Calculated properties

G0W0@ωB97X-D3(BJ)//ωB97X-D3(BJ) gives gaseous SiH3(hmds) (name: (bis(trimethylsilyl)amino)silane) (remark: not checked against measurements) an electron binding energy of occupied level 15, numbered downward from the highest with degenerate levels taken together of 22.0 eV, an electron binding energy of occupied level 16, numbered downward from the highest with degenerate levels taken together of 22.8 eV, an electron binding energy of occupied level 17, numbered downward from the highest with degenerate levels taken together of 22.9 eV and an electron binding energy of occupied level 18, numbered downward from the highest with degenerate levels taken together of 25.5 eV.
r2SCAN + transition-state theory gives oxygen vacancy (V_O) in amorphous gallium zinc oxide with Ga:Zn = 1:1 (mean value over the sites) (remark: a learned potential made the glass; not checked against measurements) a log10(k/s⁻¹) for the lowest-barrier vacancy jump at 100 °C, q = +2 of 2.4.
HSE06 on r2SCAN geometries predicts that an O atom (bonded to 2 In and 2 Zn at 1.92 to 2.52 Å) in amorphous In-Ga-Zn oxide (In:Ga:Zn = 5:1:6) (defect-free, quenched sample 7) (remark: such values missed their lab check; a learned potential made the glass) has a ¹⁷O QCC (C_Q) of 3.79 MHz.
GGA-PBEsol gives tetragonal (P42/nmc) ZrO2:La,H with La at a cation-site fraction of 3.12% and H at an anion-site fraction of 1.56% (0 GPa, Zr31LaO63H quasirandom supercell, single configuration) (remark: not checked against measurements) a minimum pseudocubic lattice parameter of 5.086 Å, a pseudocubic lattice parameter b_pc, with a_pc ≤ b_pc ≤ c_pc of 5.086 Å and a longest edge of the pseudocubic cell of 5.194 Å.
harmonic transition-state theory on rev-vdW-DF2 predicts that the reaction HF* → F* + H* on Al/Ir-terminated IrAl(110) precovered with 11.7 F per nm² (supercell area of 1.02 nm²) (remark: this method missed its lab check on clean surfaces' barriers; the surface itself rearranges; the layer rearranges into a lower form than its reference; the layer has a lower arrangement that the search missed; counts from the reactant's rearranged layer; the top may be too high, as its layer is in a higher form than the reactant's; may include a further rebuilding of the surface) has a 200 °C forward rate constant, log10(k/s⁻¹) of 7.7, a 300 °C forward rate constant, log10(k/s⁻¹) of 8.7 and a 400 °C forward rate constant, log10(k/s⁻¹) of 9.4.
r²SCAN predicts that a C–Te defect pair (C_As–Te_As) in zinc-blende AlAs (charge 0, atom: Te with 4 Al at 2.67 to 2.77 Å, part of the defect) has a Te Bader charge q (ground state) of -1.41 e.
rev-vdW-DF2//r2SCAN+rVV10 gives the reaction AsH3(g) + CH3* → AsH2* + CH4(g) (exchange with a surface group; the molecule's H atom bonds to the surface group's C atom, and the rest of the molecule stays on the surface) at a surface Ga atom on otherwise bare GaP(001)-(2×4) with surface heterodimers (H on an adjacent P, 2.36 nm² surface cell) (remark: not checked against measurements) an E_ads before reaction (negative = bound) of -0.45 eV, a reaction energy from separated reactants to separated products of -0.59 eV, a pre-desorption reaction energy, from separated reactants to adsorbed products of -0.69 eV and a ΔE_des of the gaseous product of 0.10 eV.
rev-vdW-DF2 gives the reaction AlHI* → AlI* + H* on Al-terminated D023-ZrAl3(110) (remark: this method puts whole depositions too far uphill) a reaction energy E_rxn, non-interacting separate adsorbates of 0.08 eV.